Simulation summary

Q: What does PBEsol give for a Hf₂ZrIrAu₂Al₃(010) slab (Amm2) (film thickness 17.5 Å)?
A: The surface energy is 2.06 J/m².

Task: estimate the LDA result for the (100) surface of ZrTaN3 (Pnma) (8.6 Å film) (remark: doubtful: it includes the strain energy of another functional's geometry).
Answer: surface energy 1.58 J/m²

Q: What does LDA (VWN) give for a CrIr₃(111) slab (Pm3̄m) (film thickness 8.7 Å) (remark: doubtful: it includes the strain energy of another functional's geometry)?
A: The surface energy is 3.00 J/m².

Q: What does Stillinger-Weber (force field) give for a Cd₂Hg₂STe₃(010) slab (Cm) (film thickness 11.2 Å)?
A: The surface energy is 0.53 J/m².